First-principles data

Hg replacing Al (Hg_Al) in AlCV2 MAX phase (1/8 substitution) was studied in r2SCAN meta-GGA, where its density of states within about 0.4 eV of the Fermi level equals 0.566 states/eV per atom.
the Ge3Si2Sn (010) surface in No. 44 (12.3 Å layer with hydrogen surface passivation) was studied in GGA-PBE, where its electron affinity equals 3.6 eV.
Pb2SSe in No. 8 was studied in revTPSS, where its energy of formation equals -0.5 eV per atom.
Within SevenNet-l3i5 (machine-learned potential), N2NbTa in No. 44 (remark: without LO-TO splitting) is found to have a top optical phonon of 583 cm⁻¹.
Within GGA-PBEsol, the As2CuNiSr (100) surface in No. 119 (8.3 Å thick film) is found to have a density of states within about 0.2 eV of the Fermi level of 0.444 states/eV per atom.
the Al5Ga (100) surface in No. 12 (12.0 Å thick film) was studied in GGA-PBE, where its work function equals 4.0 eV.
CoCuGe2Hf2 in No. 160 was studied in HSE06 hybrid DFT, where its calculated smallest direct gap equals 1.542 eV.
Within GGA-PBE, a neutral interstitial H atom (H_i) in C49 Si2Ti (30-atom supercell, Si-rich conditions) (remark: doubtful: it includes the strain energy of another functional's geometry) is found to have a defect formation energy of 1.2 eV.